Computed values

r2SCAN+rVV10 run on Mg3Ag2Ga4Al2 (space group P-3m1) finished: near-Fermi-level density of states (DOS, window half-width ≈ 0.4 eV) = 0.263 states/eV per atom
vdW-DF-cx run on Zn4CuCa2Si3 (space group C222), substitutional Sb on the Si site (Sb_{Si}) (4-fold site), 1 of 9 replaced finished: near-Fermi-level density of states (DOS, window half-width ≈ 0.4 eV) = 0.260 states/eV per atom
DFT (PBEsol) run on Pd9Cr2Sb (space group P4/mmm), neutral Sb on the Pd site (Sb_{Pd}) (site 1 of 4), 24-atom supercell finished: near-Fermi-level density of states (DOS, window half-width ≈ 0.4 eV) = 0.979 states/eV per atom, spin polarization around the Fermi energy = 42.23 %, largest atomic spin magnetic moment = 2.911 Bohr magnetons
HSE12 run on WTi (space group Pmmn) finished: near-Fermi-level density of states (DOS, window half-width ≈ 0.4 eV) = 0.724 states/eV per atom